First-principles data

detailed balance with unit sticking on RPBE//rev-vdW-DF2 gives CpH adsorbed on Mo(110) (remark: the same calculation in rev-vdW-DF2 missed its lab check on binding energies) a log10(k_des/s⁻¹) at 200 °C of 6.1, a log10(k_des/s⁻¹) at 300 °C of 8.1 and a log10(k_des/s⁻¹) at 400 °C of 9.6. detailed balance with unit sticking on optB88-vdW//rev-vdW-DF2 predicts that adsorbed MoO2Br on Si-terminated Mo3Si(110) (remark: the same calculation in rev-vdW-DF2 missed its lab check on binding energies) has a log10(k_des/s⁻¹) at 200 °C of -26.5, a log10(k_des/s⁻¹) at 300 °C of -18.6 and a log10(k_des/s⁻¹) at 400 °C of -13.1. detailed balance with unit sticking on RPBE//rev-vdW-DF2 predicts that WH2Cp2 adsorbed on W(110) (remark: the same calculation in rev-vdW-DF2 missed its lab check on binding energies; some starts fell apart, so it may be short-lived) has a log10(k_des/s⁻¹) at 200 °C of -12.7, a log10(k_des/s⁻¹) at 300 °C of -7.4 and a log10(k_des/s⁻¹) at 400 °C of -3.7. detailed balance with unit sticking on optB88-vdW//rev-vdW-DF2 gives CH2NH adsorbed on Si-terminated IrSi(011) (axes b < a < c) (remark: the same calculation in rev-vdW-DF2 missed its lab check on binding energies) a log10(k_des/s⁻¹) at 200 °C of 1.5, a log10(k_des/s⁻¹) at 300 °C of 4.4 and a log10(k_des/s⁻¹) at 400 °C of 6.4. detailed balance with unit sticking on optB88-vdW//rev-vdW-DF2 gives MoF3/MoSi2(10-11) (hexagonal phase, Si termination) (remark: the same calculation in rev-vdW-DF2 missed its lab check on binding energies; the surface itself rearranges; a bond is so stretched that an adsorbate may be little more than its pieces; some starts fell apart, so it may be short-lived) a log10(k_des/s⁻¹) at 200 °C of -22.8, a log10(k_des/s⁻¹) at 300 °C of -15.8 and a log10(k_des/s⁻¹) at 400 °C of -10.9. detailed balance with unit sticking on rev-vdW-DF2 predicts that adsorbed CH3F on Al-terminated RuAl(100) (remark: this method missed its lab check on binding energies) has a log10(k_des/s⁻¹) at 200 °C of 12.0, a log10(k_des/s⁻¹) at 300 °C of 12.4 and a log10(k_des/s⁻¹) at 400 °C of 12.6. detailed balance with unit sticking on r²SCAN+rVV10//rev-vdW-DF2 predicts that N2 on the Co/Si-terminated (110) surface of CoSi2 (remark: the same calculation in rev-vdW-DF2 missed its lab check on binding energies) has a log10(k_des/s⁻¹) at 200 °C of 8.5, a log10(k_des/s⁻¹) at 300 °C of 9.7 and a log10(k_des/s⁻¹) at 400 °C of 10.5. detailed balance with unit sticking on optB88-vdW//rev-vdW-DF2 predicts that adsorbed N2 on Si-terminated TaSi2(10-12) (remark: the same calculation in rev-vdW-DF2 missed its lab check on binding energies) has a log10(k_des/s⁻¹) at 200 °C of 11.9, a log10(k_des/s⁻¹) at 300 °C of 12.5 and a log10(k_des/s⁻¹) at 400 °C of 12.9. detailed balance with unit sticking on optB88-vdW//rev-vdW-DF2 gives CH2CO* on Ir(111) (remark: the same calculation in rev-vdW-DF2 missed its lab check on binding energies) a log10(k_des/s⁻¹) at 200 °C of 0.4, a log10(k_des/s⁻¹) at 300 °C of 3.5 and a log10(k_des/s⁻¹) at 400 °C of 5.6. detailed balance with unit sticking on RPBE//rev-vdW-DF2 predicts that the C2H2 adsorbate on an ε-TaN(10-11) slab with N termination (remark: the same calculation in rev-vdW-DF2 missed its lab check on binding energies) has a log10(k_des/s⁻¹) at 200 °C of -13.5, a log10(k_des/s⁻¹) at 300 °C of -8.1 and a log10(k_des/s⁻¹) at 400 °C of -4.4. detailed balance with unit sticking on rev-vdW-DF2 predicts that adsorbed NiCl2 on Si-terminated NiSi2(111) (remark: this method missed its lab check on binding energies) has a log10(k_des/s⁻¹) at 200 °C of -16.7, a log10(k_des/s⁻¹) at 300 °C of -11.0 and a log10(k_des/s⁻¹) at 400 °C of -7.0. detailed balance with unit sticking on rev-vdW-DF2 predicts that BH2OC(CH3)(CHC(CH3)(O))* on Ru(10-11) (remark: this method missed its lab check on binding energies; some starts fell apart, so it may be short-lived) has a log10(k_des/s⁻¹) at 200 °C of -13.1, a log10(k_des/s⁻¹) at 300 °C of -7.5 and a log10(k_des/s⁻¹) at 400 °C of -3.6. detailed balance with unit sticking on rev-vdW-DF2 gives HF on the Al/Co-terminated (110) surface of CoAl (remark: this method missed its lab check on binding energies) a log10(k_des/s⁻¹) at 200 °C of 11.5, a log10(k_des/s⁻¹) at 300 °C of 11.8 and a log10(k_des/s⁻¹) at 400 °C of 12.0. detailed balance with unit sticking on rev-vdW-DF2 gives TiI3 on the N/Ti-terminated (100) surface of TiN (remark: this method missed its lab check on binding energies) a log10(k_des/s⁻¹) at 200 °C of -18.7, a log10(k_des/s⁻¹) at 300 °C of -12.3 and a log10(k_des/s⁻¹) at 400 °C of -7.9. detailed balance with unit sticking on RPBE//rev-vdW-DF2 predicts that CH2CHCHCH2 adsorbed on Rh(111) (remark: the same calculation in rev-vdW-DF2 missed its lab check on binding energies) has a log10(k_des/s⁻¹) at 200 °C of 8.0, a log10(k_des/s⁻¹) at 300 °C of 9.7 and a log10(k_des/s⁻¹) at 400 °C of 10.9. detailed balance with unit sticking on RPBE//rev-vdW-DF2 gives CH2CHCHCCH2 on the Ni/Si-terminated NiSi(010) surface (b < a < c setting) (remark: the same calculation in rev-vdW-DF2 missed its lab check on binding energies) a log10(k_des/s⁻¹) at 200 °C of 0.1, a log10(k_des/s⁻¹) at 300 °C of 3.6 and a log10(k_des/s⁻¹) at 400 °C of 6.0. detailed balance with unit sticking on rev-vdW-DF2 predicts that tmeda adsorbed on Ni-terminated δ-Ni2Si(100) (axes b < a < c) (tmeda: tetramethylethylenediamine) (remark: this method missed its lab check on binding energies) has a log10(k_des/s⁻¹) at 200 °C of -5.6, a log10(k_des/s⁻¹) at 300 °C of -1.3 and a log10(k_des/s⁻¹) at 400 °C of 1.7. detailed balance with unit sticking on RPBE//rev-vdW-DF2 gives CO on the Al/Rh-terminated (110) surface of RhAl (remark: the same calculation in rev-vdW-DF2 missed its lab check on binding energies) a log10(k_des/s⁻¹) at 200 °C of 0.2, a log10(k_des/s⁻¹) at 300 °C of 2.9 and a log10(k_des/s⁻¹) at 400 °C of 4.7. detailed balance with unit sticking on r²SCAN+rVV10//rev-vdW-DF2 gives adsorbed AlF on Al-terminated Al3Ta(110) (remark: the same calculation in rev-vdW-DF2 missed its lab check on binding energies) a log10(k_des/s⁻¹) at 200 °C of -1.7, a log10(k_des/s⁻¹) at 300 °C of 1.2 and a log10(k_des/s⁻¹) at 400 °C of 3.2. detailed balance with unit sticking on optB88-vdW//rev-vdW-DF2 gives CH3CH(CH3)NCCH2 adsorbed on Al/Ni-terminated NiAl(110) (remark: the same calculation in rev-vdW-DF2 missed its lab check on binding energies) a log10(k_des/s⁻¹) at 200 °C of 0.0, a log10(k_des/s⁻¹) at 300 °C of 3.3 and a log10(k_des/s⁻¹) at 400 °C of 5.6. detailed balance with unit sticking on r²SCAN+rVV10//rev-vdW-DF2 gives ZnCl2* on Cu(111) (remark: the same calculation in rev-vdW-DF2 missed its lab check on binding energies; some starts fell apart, so it may be short-lived) a log10(k_des/s⁻¹) at 200 °C of -2.2, a log10(k_des/s⁻¹) at 300 °C of 0.8 and a log10(k_des/s⁻¹) at 400 °C of 2.8. detailed balance with unit sticking on r²SCAN+rVV10//rev-vdW-DF2 predicts that cyclo[CH2CH2CH2CH2CHCH] adsorbed on RuSi(110) (CsCl structure) with mixed Ru/Si termination (remark: the same calculation in rev-vdW-DF2 missed its lab check on binding energies) has a log10(k_des/s⁻¹) at 200 °C of 6.7, a log10(k_des/s⁻¹) at 300 °C of 8.5 and a log10(k_des/s⁻¹) at 400 °C of 9.7. detailed balance with unit sticking on r²SCAN+rVV10//rev-vdW-DF2 predicts that Mo(C6H6)2 on β-Mo2N(001) with both Mo and N atoms in the terminating layer (remark: the same calculation in rev-vdW-DF2 missed its lab check on binding energies) has a log10(k_des/s⁻¹) at 200 °C of -3.6, a log10(k_des/s⁻¹) at 300 °C of 0.0 and a log10(k_des/s⁻¹) at 400 °C of 2.5. detailed balance with unit sticking on optB88-vdW//rev-vdW-DF2 gives HF(ads) on TiSi2(021) (C49 structure, Si termination, a < c < b) (remark: the same calculation in rev-vdW-DF2 missed its lab check on binding energies) a log10(k_des/s⁻¹) at 200 °C of 11.5, a log10(k_des/s⁻¹) at 300 °C of 11.9 and a log10(k_des/s⁻¹) at 400 °C of 12.1.